DFT results

We ran r2SCAN+rVV10 on rev-vdW-DF2 geometries on an ordered monolayer of the amine C8H19N (R-NH2 → RNH2*, R = octyl) on unmodified molybdenum (110) (4.09 molecules/nm², 2 per cell) (remark: not checked against measurements) and found that its ΔE_rxn per molecule (vs uncoated surface + gas, negative if favourable) is -1.72 eV and its bare-surface work function Φ0 is 4.77 eV.
When an ordered monolayer of the alkyne C10H18 (R-C≡CH → RCC* + ½ H2, R = octyl) on unmodified cobalt (0001) (4.76 molecules/nm², 1 per cell) is calculated with BEEF-vdW on rev-vdW-DF2 geometries (remark: not checked against measurements), the ΔE_rxn per molecule (vs uncoated surface + gas, negative if favourable) is -1.72 eV and the bare-surface work function Φ0 is 5.14 eV.
We ran rev-vdW-DF2 on an ordered monolayer of the carboxylic acid C19H38O2 (R-COOH → RCOO* + ½ H2, R = octadecyl) on unmodified gold (111) (5.49 molecules/nm², 2 per cell) (remark: not checked against measurements; without the herringbone reconstruction) and found that its ΔE_rxn per molecule (vs uncoated surface + gas, negative if favourable) is -1.25 eV, its area-normalized reaction energy with respect to the uncoated substrate and the vapor (negative values favorable) is -6.8 eV/nm² and its bare-surface work function Φ0 is 5.47 eV.
We ran optB88-vdW on rev-vdW-DF2 geometries on an ordered monolayer of the phosphonic acid C12H11O3P (R-PO(OH)2 → RPO3H* + ½ H2, R = biphenyl-4-yl) on unmodified ruthenium (0001) (3.97 molecules/nm², 2 per cell) (remark: not checked against measurements) and found that its ΔE_rxn per molecule (vs uncoated surface + gas, negative if favourable) is -2.98 eV.
We ran rev-vdW-DF2 on an ordered monolayer of the sulfonic acid C6H6O3S (R-SO3H → RSO3* + H*, R = phenyl, H* on a surface anion) on clean α-Al₂O₃(0001) surface (2.56 molecules/nm², 1 per cell) (remark: not checked against measurements) and found that its ΔE_rxn per molecule (vs uncoated surface + gas, negative if favourable) is -3.20 eV and its area-normalized reaction energy with respect to the uncoated substrate and the vapor (negative values favorable) is -8.2 eV/nm².
We ran r2SCAN+rVV10 on rev-vdW-DF2 geometries on an ordered monolayer of the carboxylic acid C7H6O2 (R-COOH → RCOO* + H*, R = phenyl, H* on a surface anion) on bare (1̄11) surface of the monoclinic polymorph of HfO₂ (4.58 molecules/nm², 2 per cell) (remark: not checked against measurements) and found that its ΔE_rxn per molecule (vs uncoated surface + gas, negative if favourable) is -2.62 eV.
When an ordered monolayer of the alkyne C6H10 (R-C≡CH → RCC* + ½ H2, R = butyl) on unmodified copper (100) (3.94 molecules/nm², 1 per cell) is calculated with rev-vdW-DF2 (remark: not checked against measurements), the ΔE_rxn per molecule (vs uncoated surface + gas, negative if favourable) is -1.33 eV, the area-normalized reaction energy with respect to the uncoated substrate and the vapor (negative values favorable) is -5.3 eV/nm² and the bare-surface work function Φ0 is 4.84 eV.
We ran BEEF-vdW on rev-vdW-DF2 geometries on an ordered monolayer of the sulfonic acid C6H6O3S (R-SO3H → RSO3* + ½ H2, R = phenyl) on unmodified tungsten (110) (4.04 molecules/nm², 2 per cell) (remark: not checked against measurements) and found that its ΔE_rxn per molecule (vs uncoated surface + gas, negative if favourable) is -2.37 eV and its bare-surface work function Φ0 is 5.07 eV.
We ran rev-vdW-DF2 on an ordered monolayer of the alkyne C12H5F17 (Si-H* + R-C≡CH → Si-CH=CHR*, R = 1H,1H,2H,2H-perfluorodecyl) on H–Si(111) (one H on each surface Si) (2.23 molecules/nm², 2 per cell) (remark: not checked against measurements) and found that its ΔE_rxn per molecule (vs uncoated surface + gas, negative if favourable) is -2.64 eV and its area-normalized reaction energy with respect to the uncoated substrate and the vapor (negative values favorable) is -5.9 eV/nm².
We ran rev-vdW-DF2 on an ordered monolayer of the silanetriol C11H26O3Si (O-H* + R-Si(OH)3 → O-Si(OH)2R* + H2O, R = undecyl) on β-Si₃N₄(0001) with OH at 6.0 × 10¹⁴ cm⁻² and NH at 6.0 × 10¹⁴ cm⁻² (2 molecules/nm², 1 per cell) (remark: not checked against measurements; the silanes aren't cross-linked) and found that its ΔE_rxn per molecule (vs uncoated surface + gas, negative if favourable) is -1.45 eV and its area-normalized reaction energy with respect to the uncoated substrate and the vapor (negative values favorable) is -2.9 eV/nm².
When an ordered monolayer of the phosphonic acid C4H11O3P (R-PO(OH)2 → RPO3H* + H*, R = butyl, H* on a surface anion) on clean Cu₂O(111) surface (4.84 molecules/nm², 3 per cell) is calculated with rev-vdW-DF2 (remark: not checked against measurements; a non-stoichiometric surface may be more stable; not every molecule is bonded to the surface; protons moved, so the layer isn't quite the equation's product; includes a rearrangement of the surface), the ΔE_rxn per molecule (vs uncoated surface + gas, negative if favourable) is -2.20 eV and the area-normalized reaction energy with respect to the uncoated substrate and the vapor (negative values favorable) is -10.6 eV/nm².
We ran rev-vdW-DF2 on an ordered monolayer of the alkyne C14H26 (R-C≡CH → RCC* + ½ H2, R = dodecyl) on clean TiN(100) surface (3.2 molecules/nm², 2 per cell) (remark: not checked against measurements) and found that its ΔE_rxn per molecule (vs uncoated surface + gas, negative if favourable) is -1.30 eV, its area-normalized reaction energy with respect to the uncoated substrate and the vapor (negative values favorable) is -4.2 eV/nm² and its bare-surface work function Φ0 is 3.18 eV.
We ran optB88-vdW on rev-vdW-DF2 geometries on an ordered monolayer of the thiol C18H38S (R-SH → RS* + ½ H2, R = octadecyl) on unmodified iridium (111) (3.93 molecules/nm², 1 per cell) (remark: not checked against measurements; a thicker slab probably binds a little more strongly) and found that its ΔE_rxn per molecule (vs uncoated surface + gas, negative if favourable) is -3.79 eV.
We ran optB88-vdW on rev-vdW-DF2 geometries on an ordered monolayer of the thiol C12H10S (R-SH → RS* + ½ H2, R = biphenyl-4-yl) on bare Pt(111) (3.75 molecules per nm², 1 per cell) (remark: not checked against measurements) and found that its ΔE_rxn per molecule (vs uncoated surface + gas, negative if favourable) is -2.28 eV.
When an ordered monolayer of the alcohol C4H10O (R-OH → RO* + H*, R = butyl, H* on a surface anion) on bare monoclinic WO3(001) (3.69 molecules per nm², 2 per cell) is calculated with optB88-vdW on rev-vdW-DF2 geometries (remark: not checked against measurements; protons moved, so the layer isn't quite the equation's product), the ΔE_rxn per molecule (vs uncoated surface + gas, negative if favourable) is -1.72 eV.
When an ordered monolayer of the aminosilane C15H36N2Si (O-H* + R-SiMe2(NMe2) → O-SiMe2R* + HNMe2, R = 11-aminoundecyl) on SiO₂(101) (α-cristobalite, 4.9 single Si-OH/nm²) (2.45 molecules/nm², 2 per cell) is calculated with r2SCAN+rVV10 on rev-vdW-DF2 geometries (remark: not checked against measurements), the ΔE_rxn per molecule (vs uncoated surface + gas, negative if favourable) is -1.63 eV.
When an ordered monolayer of the silanetriol C8H20O3Si (O-H* + R-Si(OH)3 → O-Si(OH)2R* + H2O, R = octyl) on 4H-SiC(0001), with one OH on each top Si atom (4.88 molecules/nm², 2 per cell) is calculated with BEEF-vdW on rev-vdW-DF2 geometries (remark: not checked against measurements; on the hexagonally stacked one of this polytype's two terraces; the silanes aren't cross-linked), the ΔE_rxn per molecule (vs uncoated surface + gas, negative if favourable) is 0.28 eV.
When an ordered monolayer of the phosphonic acid C18H39O3P (R-PO(OH)2 → RPO3H* + H*, R = octadecyl, H* on a surface anion) on bare wurtzite ZnO(10-10) (2.39 molecules/nm², 2 per cell) is calculated with r2SCAN+rVV10 on rev-vdW-DF2 geometries (remark: not checked against measurements; protons moved, so the layer isn't quite the equation's product), the ΔE_rxn per molecule (vs uncoated surface + gas, negative if favourable) is -4.83 eV.
We ran r2SCAN+rVV10 on rev-vdW-DF2 geometries on an ordered monolayer of the thiol C12H26S (R-SH → RS* + H*, R = dodecyl, H* on a surface anion) on bare rutile TiO2(110) (5.23 molecules/nm², 2 per cell) (remark: not checked against measurements; sensitive to the slab's thickness; not every molecule is bonded to the surface; protons moved, so the layer isn't quite the equation's product) and found that its ΔE_rxn per molecule (vs uncoated surface + gas, negative if favourable) is -1.62 eV.
When an ordered monolayer of the thiol C8H18S (R-SH → RS* + ½ H2, R = octyl) on unmodified tantalum (110) (4.35 molecules/nm², 1 per cell) is calculated with BEEF-vdW on rev-vdW-DF2 geometries (remark: not checked against measurements), the ΔE_rxn per molecule (vs uncoated surface + gas, negative if favourable) is -3.00 eV and the bare-surface work function Φ0 is 5.01 eV.